Task: estimate the transition-state theory on optB88-vdW//r²SCAN+rVV10 (no better than guessing on published processes) result for the initial uptake of dichlorobis(cyclopentadienyl)hafnium with no inhibitor on bare Cu(111) vs. a-Ta2O5 (4.7 OH/nm²) (P_prec = 10 Pa) (remark: r2SCAN+rVV10 missed its lab check on sticking probabilities; first steps on ideal surfaces, not a film's selectivity; one patch of a glass that a learned potential made; the limits are for a further step that takes 1 s or no time; the slab has a lower form; this approach missed its lab check on selectivity; uptake on Cu(111) may be too high).
Answer: lower limit of log10 of the uptake rate on Cu(111) over that on Ta2O5 (150 °C) -9.2, lower limit of log10 of the uptake rate on Cu(111) over that on Ta2O5 (250 °C) -10.7, lower limit of log10 of the uptake rate on Cu(111) over that on Ta2O5 (350 °C) -9.7, upper limit of log10 of the uptake rate on Cu(111) over that on Ta2O5 (150 °C) -2.0, upper limit of log10 of the uptake rate on Cu(111) over that on Ta2O5 (250 °C) -2.6 and upper limit of log10 of the uptake rate on Cu(111) over that on Ta2O5 (350 °C) -2.8